{"formula": "gas-phase ion-pair formation e⁻ + PMe2(tBu) → PMe2⁻ + tBu⁺ + e⁻", "xc": "B2GP-PLYP-D3(BJ)//ωB97X-D3(BJ)", "remark": "not checked against measurements", "thermochemical threshold energy at 0 K [eV]": 8.94}
{"formula": "bare monoclinic ZrO₂(001) in a rearranged form", "case": "recoil ejection of O from the surface, kick along the outward normal to the O atom, which has 2 O-Zr bonds to the surface and is outermost, 1.07 nm² cell at 0 K, one trajectory after a recoil of 10.22 eV", "xc": "r2SCAN molecular dynamics", "gain in potential energy (at 4.99 fs) [eV]": 1.73, "gain in potential energy (at 10.82 fs) [eV]": 4.81, "gain in potential energy (at 16.99 fs) [eV]": 6.60, "gain in potential energy (at 26.04 fs) [eV]": 7.73, "gain in potential energy (at 37.22 fs) [eV]": 8.50, "gain in potential energy (at 50.97 fs) [eV]": 9.00}
{"formula": "bare Rh(111)", "case": "surface Rh atom (bonded to 9 Rh, and to O of the adsorbate; 0.1 Å above the adsorbate-free surface's top heavy atom; one of 3 alike) beside the adsorbed product of the step OMe* → O* + CH3* (earlier: OMe is adsorbed alone), coverage 1.01 per nm²", "xc": "r2SCAN ΔSCF on r2SCAN+rVV10 geometries", "remark": "the product may have lower forms", "core-level Rh 3d5/2 binding energy (from the Fermi level, calibrated to one measured line) [eV]": 307.10, "core-level Rh 3d5/2 binding-energy shift (relative to the substrate's own line) [eV]": -0.12, "initial-state part of the Rh 3d5/2 shift (relative to the substrate's own line) [eV]": -0.20, "final-state (screening) part of the Rh 3d5/2 shift (relative to the substrate's own line) [eV]": 0.08}
{"formula": "amorphous InGaZnO4 of low density (5.24 g/cm³)", "case": "O atom (bonded to 3 In; 3.66 Å from the defect) at interstitial H (charge -1; as a hydroxyl; nearest metals Zn at 2.6 Å, In at 2.7 Å, Ga at 3.4 Å, Ga at 3.5 Å and Zn at 3.6 Å)", "xc": "DFT (r2SCAN)", "remark": "such values missed their lab check; a learned potential made the glass; metals trap two of the electrons, and in HSE06 such forms are almost never as stable as charge +1; includes a lasting rearrangement of the glass", "quadrupole coupling C_Q of ¹⁷O [MHz]": 4.45, "field-gradient asymmetry η": 0.62}